formula; space group; system; method; remark; result
silicon(IV) oxide (SiO₂); -; silicon recoil atom, α-quartz structure, bonded to 4 O, 180-atom cell at 0 K, kicked about 3° off the line of one of its bonds, away from that neighbour, 66° from pointing at a bonded neighbour, 68° from the c axis, on a line that passes 1.4 Å from the Si atom 4.7 Å ahead; r2SCAN molecular dynamics; not checked against measurements; "total formation energy of the relaxed defects left by a recoil of 39.1 eV 7.46 eV; total formation energy of the relaxed defects left by a recoil of 42.8 eV 16.11 eV"
MgO; Fm-3m; recoiling O atom, bonded to 6 Mg, 184-atom cell at 0 K, kicked about 3° off [111], 53° from pointing at a bonded neighbour, on a line that passes 0.2 Å from the Mg atom 3.6 Å ahead, one trajectory after a recoil of 67.5 eV; PBEsol on r2SCAN geometries; not checked against measurements; total formation energy of the relaxed residual defects 9.31 eV
trisilicon tetranitride (Si₃N₄); -; nitrogen recoil atom, beta-Si₃N₄ lattice, 182 atoms, 0 K, site with 3 Si nearest neighbours and on no triad axis, knock-on direction ca. 3° off [112̄0], at 60° to an outgoing bond vector, extrapolating to pass 1.4 Å from an N site after 2.5 Å, single run at recoil energy 24.8 eV; PBEsol on r2SCAN geometries; not checked against measurements; total formation energy of the relaxed residual defects 9.28 eV
Si2N2O; -; recoiling O atom, sinoite structure, axes c < b < a, bonded to 2 Si, 200-atom cell at 0 K, kicked along [0.31 -1 -0.4], 80° from pointing at a bonded neighbour, on a line that passes 0.8 Å from the N atom 4.1 Å ahead, one trajectory after a recoil of 13.1 eV; DFT (r2SCAN); not checked against measurements; total formation energy of the relaxed residual defects 7.38 eV
tungsten(IV) sulfide (WS₂); -; sulfur recoil atom, 2H polytype, bonded to 3 W, 150-atom cell at 0 K, at r2SCAN+rVV10's lattice, kicked about 3° off the line of one of its bonds, away from that neighbour, 98° from pointing at a bonded neighbour, 133° from the c axis, on a line that passes 0.3 Å from the S atom 4.8 Å ahead; r2SCAN molecular dynamics; not checked against measurements; total formation energy of the relaxed defects left by a recoil of 9.95 eV 6.53 eV
hafnium(IV) oxide (HfO₂); -; oxygen recoil atom, baddeleyite structure, monoclinic angle β = 99°, a < b < c, 0 K, cell size 192 atoms, knock-on atom 4-coordinated by hafnium, initial momentum tilted about 3° from [1̄00] and 43° from one of its outward bond vectors, recoil axis offset 1.2 Å from the oxygen atom 2.2 Å ahead; r2SCAN molecular dynamics; not checked against measurements; total formation energy of the relaxed defects left by a recoil of 20.6 eV 5.26 eV
SiC; F-43m; recoiling C atom, bonded to 4 Si, 184-atom cell at 0 K, kicked along [1 0.08 0.09], 55° from pointing at a bonded neighbour, on a line that passes 0.5 Å from the C atom 4.3 Å ahead, one trajectory after a recoil of 22.6 eV; RPBE on r2SCAN geometries; not checked against measurements; total formation energy of the relaxed residual defects 10.98 eV
gallium monoarsenide (GaAs); F4̄3m; arsenic recoil atom, PKA coordinated by 4 Ga, 144-atom supercell, 0 K, recoil direction [0.17 -1 0.01], 48° from the direction to a bonded neighbor, impact parameter 1.6 Å with the Ga atom 4.4 Å ahead, single trajectory, PKA energy 15.7 eV; RPBE on r2SCAN geometries; not checked against measurements; total formation energy of the relaxed residual defects 6.92 eV
moly disulfide (MoS₂); -; sulfur recoil atom, 2H polytype, coordinated by 3 Mo, 150-atom supercell, T = 0 K, r2SCAN+rVV10 lattice parameters, recoil direction about 3° from [0001̄] and 128° from the direction to a bonded neighbor, impact parameter 0.2 Å with the Mo atom 4.7 Å ahead, single trajectory at a recoil energy of 8.29 eV; DFT (r2SCAN); not checked against measurements; total formation energy of the relaxed residual defects 6.01 eV
ordered Si₀.₅Ge₀.₅; F4̄3m; silicon recoil atom, E_recoil = 22.6 eV, single run, T = 0 K, N = 144 atoms, CN = 4 (Ge), PKA direction [1 1 0.17], 28° off the PKA→Ge bond vector, impact parameter b = 0.5 Å to Si 3.9 Å ahead; PBEsol on r2SCAN geometries; not checked against measurements; total formation energy of the relaxed residual defects 2.50 eV
Al2O3; -; recoiling O atom, corundum structure, bonded to 4 Al, 190-atom cell at 0 K, kicked along [-0.77 -0.23 1 0.05], 53° from pointing at a bonded neighbour, on a line that passes 0.6 Å from the O atom 2.5 Å ahead, one trajectory after a recoil of 24.8 eV; RPBE on r2SCAN geometries; not checked against measurements; total formation energy of the relaxed residual defects 10.91 eV
germanium (Ge); Fd3̄m; germanium recoil atom, coordination 4 Ge, 144-atom box, 0 K, recoil angle ≈3° to [110] and 37° to a PKA-to-neighbor bond vector, impact parameter b = 0.2 Å for Ge 4.0 Å ahead; r2SCAN molecular dynamics; not checked against measurements; "total formation energy of the relaxed defects left by a recoil of 32.6 eV 6.16 eV; total formation energy of the relaxed defects left by a recoil of 35.7 eV 6.01 eV"